Calculated properties

Crystal & Symmetry & System & Functional & Defect formation enthalpy ΔH_f [eV] \\
\hline
ZnCdMgO3 & #8 & Zn_i^{×}, 36-atom simulation cell, with respect to the elemental phases & PBEsol & 2.42 \\